Ag substituting for Ni at the Σ3 (112)[1-10] symmetric tilt grain boundary in CsCl-type NiAl, 2.49 solute atoms per nm²; r2SCAN; min. Ag-Al interatomic distance, d$_{min}$ 2.54 Å; min. Ag-Ni interatomic distance, d$_{min}$ 2.57 Å; q$_{Bader}$(Ag solute) -1.39 e; normal expansion relative to the clean grain boundary 0.11 Å